Computed values

C substituting for one Rh atom 2.2 Å beneath the stepped Rh(211) surface (C relaxes off the site) was studied in r²SCAN+rVV10 on rescaled rev-vdW-DF2 geometries (remark: the same calculation in rev-vdW-DF2 missed its lab check on pure metals; the slab may have a lower magnetic state; metastable, as a structure with a displaced host atom lies lower), where its ΔE for host + CH4(g) → host with C in place of one Rh + 2 H2(g) + Rh(s) equals 2.28 eV and its segregation energy relative to the equivalent site 4.5 Å below the surface (negative if this site is favored) equals -1.40 eV.
Within scalar-relativistic LDA, an isolated pair of neutral Ne and Au atoms (lowest electronic state found, relative to the separate atoms) (remark: not checked against measurements) is found to have an interaction energy at a separation of 2 Å of 0.911 eV, an interaction energy at a separation of 2.2 Å of 0.348 eV, an interaction energy at a separation of 2.4 Å of 0.103 eV, an interaction energy at a separation of 2.6 Å of 0.000 eV and an interaction energy at a separation of 2.8 Å of -0.038 eV.
Within rev-vdW-DF2, CH3N(C)CHCHN(CH2)CH2 adsorbed on Ni-terminated δ-Ni2Si(100) (axes b < a < c) is found to have a net charge of the adsorbed species by Bader analysis of -0.76 e, a change in work function due to adsorption of one adsorbate per 1.05 nm² of -1.18 eV and a maximum harmonic vibrational wavenumber of the adsorbate of 3062 cm^-1.
La/F co-doped o-HfO2 (nonpolar Pbcn, La on 3.12% of cation sites, F on 1.56% of anion sites) (stress-free, one quasi-random Hf31LaO63F cell) was studied in r²SCAN+rVV10, where its average Bader charge of La equals 2.19 e, its average Bader charge of Hf equals 2.74 e, its average Bader charge of O equals -1.37 e and its average Bader charge of F equals -0.81 e.